{"formula": "5-atom Fe cluster on the β-Si3N4(10-10) surface terminated by 4.5 NH2 and 4.5 NH per nm²", "case": "minimum-energy configuration found, non-reacted with the surface", "xc": "DFT (PBEsol)", "remark": "the same calculation in r2SCAN+rVV10 missed its lab check; rests on an intact structure that is metastable against reacting with the surface", "energy to split into adsorbed clusters of 3 and 2 atoms [eV]": 3.82}
{"formula": "adsorbed niobium cluster of 5 atoms on single-layer MoSe2", "case": "minimum-energy configuration found, non-reacted with the surface", "xc": "rev-vdW-DF2", "remark": "the same calculation in r2SCAN+rVV10 missed its lab check; rests on an intact structure that is metastable against reacting with the surface", "energy to split into adsorbed clusters of 3 and 2 atoms [eV]": 4.18}